Simulation summary

DFT-LDA predicts that BaMg<sub>2</sub>Bi<sub>2</sub> in P-3m1, trigonal has a heat of formation of -0.67 eV per atom. r²SCAN predicts that TiVO<sub>4</sub> in Imm2, orthorhombic (remark: doubtful: it includes the strain energy of another functional's geometry) has a heat of formation of -2.94 eV per atom. rev-vdW-DF2 predicts that MgSnSe2 in P4mm has a heat of formation of -0.60 eV per atom. revTPSS gives In<sub>2</sub>GaAlAs<sub>4</sub> in Pm, monoclinic (remark: doubtful: it includes the strain energy of another functional's geometry) a heat of formation of -0.26 eV per atom. PBE+U predicts that Mn2VPb2O8 in P21/m has a heat of formation of -1.80 eV per atom. DFT-LDA gives VWN<sub>2</sub> in P-3m1, trigonal (remark: doubtful: it includes the strain energy of another functional's geometry) a heat of formation of -1.13 eV per atom. r2SCAN+rVV10 predicts that ordered Au₂Sn₀.₅Si₀.₅Sb₂ in #38 (remark: doubtful: it includes the strain energy of another functional's geometry) has a heat of formation of 0.18 eV per atom. PW91 predicts that SrCaSn2O6 in P4/mmm has a heat of formation of -2.13 eV per atom. SevenNet-0+D3(BJ) (machine-learned potential) predicts that Ti<sub>2</sub>GeO<sub>2</sub> in I-4m2, tetragonal (remark: doubtful: it relaxed to a cell whose proportions differ from the given one's by over 8%) has a heat of formation of -1.63 eV per atom. r²SCAN gives WHfO<sub>4</sub> in Cmmm, orthorhombic (remark: doubtful: it includes the strain energy of another functional's geometry) a heat of formation of -2.74 eV per atom. RPBE predicts that Na<sub>3</sub>Au<sub>3</sub>Sb<sub>2</sub> in R-3m, rhombohedral (remark: doubtful: it includes the strain energy of another functional's geometry) has a heat of formation of -0.39 eV per atom. DFT-LDA gives Ta<sub>2</sub>Se<sub>5</sub> in Pbam, orthorhombic a heat of formation of -0.34 eV per atom.